[PBE] Al₂PdTi (No. 225), under 4.5 GPa pressure: average DOS within approximately ±0.2 eV of the Fermi level = 0.969 states/eV per atom, mean Fermi velocity ⟨vF⟩ = 2.433 10⁵ m/s, degree of spin polarisation around EF = 24.10 %
[PBE] InGa5P5Sb (P3m1): heat of formation = -0.3 eV per atom
[PBEsol] LaCuOSe (P4/nmm): lowest optical phonon frequency at Γ (imaginary shown as negative) = 57.43 cm⁻¹, average electronic part of the relative permittivity = 8.363, direction-averaged n(0) = 2.892
[HSE06@PBE] Bi₂S₃ (bismuth sulfide), freestanding sheet, fixed Bi₂Se₃ cell: E_vac − E_CBM = 5.5 eV